Computed values

With r2SCAN, we obtain for the neutral silicon vacancy in VCoSi in #62 (Si-rich) a formation enthalpy of 4.1 eV. Calculations on a (01-12)-oriented surface of Zr$_2$Co$_3$Ir in #166 (terminated by 2 Co, with Zr beneath and, on the other side, Zr-terminated, with CoIr beneath) with r2SCAN yield a mean surface excess energy per unit area of 2.28 J/m^2 and a half the trace of the mean surface stress tensor (tensile positive) of 1.8 N/m.